Computed values

Calculations on Ba2IrAuZn6 in Fm-3m with DFT (r2SCAN) yield an EFG tensor eigenvalue Vzz for Ba of 0.00 ×10²¹ V/m², an EFG tensor eigenvalue Vzz for Ir of 0.00 ×10²¹ V/m², an EFG tensor eigenvalue Vzz for Au of 0.00 ×10²¹ V/m², an EFG tensor eigenvalue Vzz for Zn of -14.3 ×10²¹ V/m², a (Vxx − Vyy)/Vzz at the Zn site of 0.00 and an absolute value of the nuclear quadrupole coupling constant of zinc of 42.2 MHz. Calculations on Y3Rh8Bi in R3m with DFT (r2SCAN) yield an EFG tensor eigenvalue Vzz for Bi of -2.26 ×10²¹ V/m², a (Vxx − Vyy)/Vzz at the Bi site of 0.00, an absolute value of the nuclear quadrupole coupling constant of bismuth of 23.1 MHz and a frequency of the uppermost Bi NQR line of 3.84 MHz. Calculations on YMnCrO5 in P21/c with r2SCAN+U yield an EFG tensor eigenvalue Vzz for Cr of -5.60 ×10²¹ V/m², a (Vxx − Vyy)/Vzz at the Cr site of 0.82, an absolute value of the nuclear quadrupole coupling constant of chromium of 20.3 MHz and a frequency of the uppermost Cr NQR line of 11.2 MHz. With DFT (r2SCAN), we obtain for Bi2MoO6 in I-42m an EFG tensor eigenvalue Vzz for Bi of -8.42 ×10²¹ V/m², a (Vxx − Vyy)/Vzz at the Bi site of 0.54, an absolute value of the nuclear quadrupole coupling constant of bismuth of 86.0 MHz, a frequency of the uppermost Bi NQR line of 14.0 MHz, an EFG tensor eigenvalue Vzz for Mo of -6.10 ×10²¹ V/m² and a (Vxx − Vyy)/Vzz at the Mo site of 0.00. Calculations on CaIrPdGa2 in P4/nmm with DFT (r2SCAN) yield an EFG tensor eigenvalue Vzz for Ca of 2.01 ×10²¹ V/m², a (Vxx − Vyy)/Vzz at the Ca site of 0.00, an absolute value of the nuclear quadrupole coupling constant of calcium of 1.98 MHz, a frequency of the uppermost Ca NQR line of 0.424 MHz, an EFG tensor eigenvalue Vzz for Pd of 6.25 ×10²¹ V/m² and a (Vxx − Vyy)/Vzz at the Pd site of 0.00. Calculations on Pd8Te in I4/mmm with DFT (r2SCAN) yield an EFG tensor eigenvalue Vzz for Te of 1.90 ×10²¹ V/m² and a (Vxx − Vyy)/Vzz at the Te site of 0.00. With r2SCAN+rVV10, we obtain for Ba2TeS in Pmmn an EFG tensor eigenvalue Vzz for Te of 2.83 ×10²¹ V/m², a (Vxx − Vyy)/Vzz at the Te site of 0.46, an EFG tensor eigenvalue Vzz for S of 1.42 ×10²¹ V/m², a (Vxx − Vyy)/Vzz at the S site of 0.37, an absolute value of the nuclear quadrupole coupling constant of sulfur of 2.38 MHz and a frequency of the uppermost S NQR line of 1.22 MHz. With r2SCAN+rVV10, we obtain for HfTiSe4 in P2/m an EFG tensor eigenvalue Vzz for Hf of -7.05 ×10²¹ V/m², a (Vxx − Vyy)/Vzz at the Hf site of 0.03, an absolute value of the nuclear quadrupole coupling constant of hafnium of 574 MHz, a frequency of the uppermost Hf NQR line of 123 MHz, an EFG tensor eigenvalue Vzz for Ti of -1.70 ×10²¹ V/m² and a (Vxx − Vyy)/Vzz at the Ti site of 0.01. Calculations on NbV8Al2 in C2/m with DFT (r2SCAN) yield an EFG tensor eigenvalue Vzz for Nb of -6.33 ×10²¹ V/m², a (Vxx − Vyy)/Vzz at the Nb site of 0.14, an absolute value of the nuclear quadrupole coupling constant of niobium of 49.0 MHz, a frequency of the uppermost Nb NQR line of 8.15 MHz, an EFG tensor eigenvalue Vzz for Al of -1.33 ×10²¹ V/m² and a (Vxx − Vyy)/Vzz at the Al site of 0.29. Calculations on MgAuGa5 in P4/mmm with DFT (r2SCAN) yield an EFG tensor eigenvalue Vzz for Mg of 0.50 ×10²¹ V/m², a (Vxx − Vyy)/Vzz at the Mg site of 0.00, an absolute value of the nuclear quadrupole coupling constant of magnesium of 2.42 MHz and a frequency of the uppermost Mg NQR line of 0.726 MHz. Calculations on ZrFe4As2 in P42/mnm with DFT (r2SCAN) yield an EFG tensor eigenvalue Vzz for Zr of -1.18 ×10²¹ V/m², a (Vxx − Vyy)/Vzz at the Zr site of 0.92, an absolute value of the nuclear quadrupole coupling constant of zirconium of 5.01 MHz, a frequency of the uppermost Zr NQR line of 1.34 MHz, an EFG tensor eigenvalue Vzz for Fe of 2.57 ×10²¹ V/m² and a (Vxx − Vyy)/Vzz at the Fe site of 0.76. Calculations on Pb2OClF in Cmme with DFT (r2SCAN) yield an EFG tensor eigenvalue Vzz for Cl of -0.94 ×10²¹ V/m², a (Vxx − Vyy)/Vzz at the Cl site of 0.18, an absolute value of the nuclear quadrupole coupling constant of chlorine of 1.86 MHz, a frequency of the uppermost Cl NQR line of 0.933 MHz, an EFG tensor eigenvalue Vzz for F of -0.99 ×10²¹ V/m² and a (Vxx − Vyy)/Vzz at the F site of 0.38. Calculations on HfPd2Zn in Pmmn with DFT (r2SCAN) yield an EFG tensor eigenvalue Vzz for Hf of 4.16 ×10²¹ V/m², a (Vxx − Vyy)/Vzz at the Hf site of 0.47, an absolute value of the nuclear quadrupole coupling constant of hafnium of 339 MHz, a frequency of the uppermost Hf NQR line of 71.0 MHz, an EFG tensor eigenvalue Vzz for Pd of 2.36 ×10²¹ V/m² and a (Vxx − Vyy)/Vzz at the Pd site of 0.82. Calculations on Ce3GaBr3 in Pm-3m with r2SCAN+rVV10 yield an EFG tensor eigenvalue Vzz for Ga of -0.38 ×10²¹ V/m², a (Vxx − Vyy)/Vzz at the Ga site of 0.02, an absolute value of the nuclear quadrupole coupling constant of gallium of 1.58 MHz, a frequency of the uppermost Ga NQR line of 0.791 MHz, an EFG tensor eigenvalue Vzz for Br of -6.54 ×10²¹ V/m² and a (Vxx − Vyy)/Vzz at the Br site of 0.09. Calculations on C8H5Br3FNO in P-1 with r2SCAN+rVV10 yield an EFG tensor eigenvalue Vzz for O of -14.4 ×10²¹ V/m², a (Vxx − Vyy)/Vzz at the O site of 0.15, an absolute value of the nuclear quadrupole coupling constant of oxygen of 8.94 MHz, a frequency of the uppermost O NQR line of 2.67 MHz, an EFG tensor eigenvalue Vzz for N of -7.23 ×10²¹ V/m² and a (Vxx − Vyy)/Vzz at the N site of 0.37. With r2SCAN+U, we obtain for CoMnSc2O6 in P21/c an EFG tensor eigenvalue Vzz for Co of 9.86 ×10²¹ V/m², a (Vxx − Vyy)/Vzz at the Co site of 0.81, an absolute value of the nuclear quadrupole coupling constant of cobalt of 100 MHz, a frequency of the uppermost Co NQR line of 19.9 MHz, an EFG tensor eigenvalue Vzz for Mn of -2.21 ×10²¹ V/m² and a (Vxx − Vyy)/Vzz at the Mn site of 0.26.